Sc4O4S3 (space group Amm2), (100) surface, ending in half a plane of ScO over S, from the bulk band edges
functional: DFT (r2SCAN)
ionization energy: 5.4 eV

BaCu2GeS4 (space group P3121), (10-10) surface, ending in S over Cu, S and BaGe, from the bulk band edges
functional: DFT (r2SCAN)
ionization energy: 4.7 eV

BaCu2O2 (space group I41/amd), (100) surface, ending in half a plane of Cu over BaCuO2, from the bulk band edges
functional: hybrid DFT (HSE06)
ionization energy: 4.1 eV

ordered Mg₀.₂₅Cd₀.₅Zn₀.₂₅Se (space group I4̄), (001) facet, terminated by half a layer of CdZn over 2 Se, from the bulk band edges
functional: r2SCAN+rVV10
ionization energy: 6.5 eV

ZrMo2O8 (space group P-3m1), (0001) surface, ending in O over Mo, from the bulk band edges
functional: r2SCAN+rVV10
ionization energy: 9.2 eV

Gd₂NiO₄ (space group I4/mmm), (110) facet, terminated by half a layer of O over Gd₂NiO₂, from the bulk band edges
functional: hybrid DFT (HSE06)
ionization energy: 5.6 eV

rock salt CrN (space group Fm3̄m), (210) facet, terminated by CrN over CrN, from the bulk band edges
functional: hybrid DFT (HSE06)
ionization energy: 4.7 eV

PbC₂O₄·2H₂O (space group Pnma), (100) facet, terminated by 2 O over 2 H, from the bulk band edges
functional: r2SCAN+rVV10
ionization energy: 6.0 eV

BaP₂ (space group P2₁/c), (101̄) facet, terminated by half a layer of Ba over Ba and P, from the bulk band edges
functional: hybrid DFT (HSE06)
ionization energy: 3.6 eV

KSn(C2O4)F (space group P21/c), (111) surface, ending in Sn over half a plane of O, O, F and K, from the bulk band edges
functional: hybrid DFT (HSE06)
ionization energy: 6.2 eV

BaSnGeO5 (space group C2/c), (100) surface, ending in O over O and BaSnGeO, from the bulk band edges
functional: DFT (r2SCAN)
ionization energy: 6.7 eV

BiZn₂VO₆ (space group P1̄), (001) facet, terminated by O (out of VO₂) over VO (out of VO₂) and O, from the bulk band edges
functional: hybrid DFT (HSE06)
ionization energy: 8.4 eV